In<sub>2</sub>PSb [P3m1] / PBEsol / density of electronic states g(E) within roughly 0.2 eV on either side of the Fermi level: 0.058 states/eV per atom
RuRhAgAl [F-43m], (110) slab, 8.7 Å thick film / PW91 / E<sub>vac</sub> − E<sub>F</sub>: 4.70 eV
gallium monosulfide [P6<sub>3</sub>mc], freestanding sheet, layer count 3 / PBE0@PBE / valence band maximum below the vacuum level: 6.65 eV; vs measured: GaS (P63/mmc): ionisation energy = 6.5 eV
orthorhombic indium(II) sulfide [Pnnm], (001) slab, 5.9 Å thick film / LDA (remark: doubtful: it includes the strain energy of another functional's geometry) / surface energy γ: 0.82 J/m^2
Al<sub>2</sub>NP [R3m] / PET-OMat-S+D3(BJ) (machine-learned potential) / ΔE<sub>f</sub>: -0.72 eV per atom
Hf₂SSeTe₂ [Pm], 2D slab, number of layers: 2 / PBE+D3(BJ) (remark: doubtful) / E<sub>vac</sub> − E<sub>F</sub>: 4.79 eV
rock-salt TaC [Fm-3m], (001) surface, 11.1 Å film / PBE (remark: doubtful: it includes the strain energy of another functional's geometry) / surface energy γ: 1.54 J/m^2; vs measured: TaC (phase not stated): mean surface energy = 1.29 J/m² (1373 K)
LiFe<sub>2</sub>ZnAs<sub>2</sub> [P4mm], copper replacing lithium (Cu<sub>Li</sub>), site fraction 1/4 / PBE / lattice parameter a: 3.879 angstrom / c lattice constant: 5.679 angstrom / mean distance between the dopant and its 9 nearest neighbours: 2.689 angstrom / volume change per atom: -0.827 %
HfTaSe<sub>4</sub> [C2/m] / r²SCAN+SOC / density of electronic states g(E) within roughly 0.2 eV on either side of the Fermi level: 0.340 states/eV per atom
HgCd<sub>2</sub>S<sub>2</sub>Se [P3m1] / PBEsol / lattice parameter a: 4.192 angstrom / c lattice constant: 10.26 angstrom
Si2CGe [P-4m2], Sb substituting for Ge, 1 in 8 / PBE / density of electronic states g(E) within roughly 0.4 eV on either side of the Fermi level: 0.158 states/eV per atom
In2GaAlP3As [Cm] / GFN1-xTB (tight binding) / mean atomic volume: 23.9 Å^3/atom
GaBSb<sub>2</sub> [R3m] / LDA (remark: doubtful: it includes the strain energy of another functional's geometry) / ΔE<sub>f</sub>: 0.30 eV per atom
MoPtNi [Imm2], (100) slab, 5.4 Å thick film / LDA / density of electronic states g(E) within roughly 0.2 eV on either side of the Fermi level: 0.777 states/eV per atom
SrCaAu4O8 [I-4] / MACE-MPA-0 (machine-learned potential) / B<sub>0</sub>: 88 GPa
antimony tritelluride [R-3m], freestanding sheet, layer count 3 / PBE+D3(BJ) / cleaving energy: 0.48 J/m^2
BaSrHf2O6 [I-42m] / PBE / average high-frequency dielectric constant: 4.510 / orientationally averaged refractive index in the long-wavelength limit: 2.124 / birefringence (n<sub>e</sub> − n<sub>o</sub>): 0.019
BeNi [R-3m] / PBEsol / density of electronic states g(E) within roughly 0.4 eV on either side of the Fermi level: 0.384 states/eV per atom
Al4Se3S [P3m1], Fe substituting for Al (site 2 of 4), 1 in 16 / PBE0 (remark: doubtful) / calculated width of the largest electronic gap close to E<sub>F</sub>: 1.451 eV / net spin magnetic moment per cell: 3 μ_B
WSnS<sub>3</sub>Se, freestanding sheet / r2SCAN / density of electronic states g(E) within roughly 0.4 eV on either side of the Fermi level: 0.291 states/eV per atom
wurtzite carborundum, (10-10) slab, H-terminated 5.3 Å slab / PBEsol / valence band maximum below the vacuum level: 5.07 eV
ThPd [Pnma], silver replacing palladium (Ag<sub>Pd</sub>), site fraction 1/16 / r2SCAN / density of electronic states g(E) within roughly 0.4 eV on either side of the Fermi level: 0.839 states/eV per atom
YNaOS [P3m1] / SevenNet-0+D3(BJ) (machine-learned potential) / ΔE<sub>f</sub>: -1.96 eV per atom
Na<sub>2</sub>Pt [Cmcm], cobalt replacing platinum (Co<sub>Pt</sub>), +1.5% biaxial strain in the (10-10) plane, 1/8 doping / PBE / substitutional energy: 2.46 eV
Sc<sub>6</sub>GaB<sub>2</sub>Al<sub>3</sub>N<sub>12</sub> [P31m] / PBEsol / conduction-band effective mass: 0.45 m₀
MnFePtGa [F-43m], (110) slab, 8.5 Å thick film / PBE / density of electronic states g(E) within roughly 0.2 eV on either side of the Fermi level: 0.994 states/eV per atom / spin polarization near E<sub>F</sub>: -41.62 % / highest spin moment of any atom: 3.530 μ_B
BAs [P63/mmc], sheet, 4 layers / optB88-vdW / valence band maximum below the vacuum level: 5.16 eV
LiMg2Ga [Fm-3m], (110) surface, 4.6 Å film / PBEsol (remark: doubtful: it includes the strain energy of another functional's geometry) / surface energy γ: 0.79 J/m^2
GaAlNP [Pmm2], neutral gallium-on-phosphorus antisite defect (Ga<sub>P</sub>), 32-atom host supercell, chemical potentials taken from the elemental phases / LDA (remark: doubtful: it includes the strain energy of another functional's geometry) / energy of formation: 2.29 eV
In2Si2O7 [C2/m], (110) surface, 10.4 Å film / PBEsol / average nearest-neighbor distance ⟨d<sub>NN</sub>⟩: 1.724 angstrom / z<sub>max</sub> − z<sub>min</sub> of the slab's atomic positions: 9.511 angstrom / shortest interatomic distance: 1.623 angstrom
tetragonal scheelite bismuth orthovanadate / PBE (remark: doubtful: it includes the strain energy of another functional's geometry) / ΔE<sub>f</sub>: -1.92 eV per atom
GeSi3C3Sn [P3m1], neutral Ge-on-Si antisite (site 3 of 3), 32-atom cell, from the pure elements / SevenNet-0 (machine-learned potential) / energy of formation: 1.07 eV